DFT results

According to PBEsol, BeBaGe (P6$_3$/mmc, hexagonal) has a ρ$_{calc}$ of 5.07 g cm⁻³ and a D(E$_F$) of 0.42 per eV per atom.
At the r2SCAN level, ZnTi$_5$B$_3$N$_2$ (Cmcm, orthorhombic) shows a ρ$_{calc}$ of 5.29 g cm⁻³, an energy above the convex hull of competing phases of 45 meV/atom, an atomization energy per atom of 6.04 eV/atom and a D(E$_F$) of 0.30 per eV per atom.
According to r2SCAN, W$_2$Si$_3$O$_{12}$ (Pbcn, orthorhombic) has a ρ$_{calc}$ of 4.55 g cm⁻³, an energy above the convex hull of competing phases of 61 meV/atom and an atomization energy per atom of 6.39 eV/atom.
At the r2SCAN level, Ca$_6$CBi$_2$ (Fm$\bar{3}$m, cubic) shows a ρ$_{calc}$ of 4.30 g cm⁻³, an energy above the convex hull of competing phases of 6 meV/atom and an atomization energy per atom of 3.41 eV/atom.
According to r2SCAN, V5Si3 (I4/mcm) has a ρ$_{calc}$ of 5.41 g cm⁻³, an energy above the convex hull of competing phases of 35 meV/atom, an atomization energy per atom of 5.26 eV/atom and a D(E$_F$) of 0.51 per eV per atom. Measurements on V5Si3 (I4/mcm) find a density of 5.27 g/cm³ (specific gravity).
At the r2SCAN level, Be$_4$Ir$_4$Ba (P4$_2$/n, tetragonal) shows a ρ$_{calc}$ of 11.69 g cm⁻³, an energy above the convex hull of competing phases of 165 meV/atom, an atomization energy per atom of 5.45 eV/atom and a D(E$_F$) of 0.53 per eV per atom.
According to r2SCAN, Fe2Li2KRb3F12 (R3m, no. 160) has a ρ$_{calc}$ of 3.86 g cm⁻³, an energy above the convex hull of competing phases of 6 meV/atom and an atomization energy per atom of 4.27 eV/atom.
At the r2SCAN level, ScLuSb$_2$ (R$\bar{3}$m, rhombohedral) shows a ρ$_{calc}$ of 7.20 g cm⁻³, an energy above the convex hull of competing phases of 4 meV/atom, an atomization energy per atom of 4.52 eV/atom and a D(E$_F$) of 0.13 per eV per atom.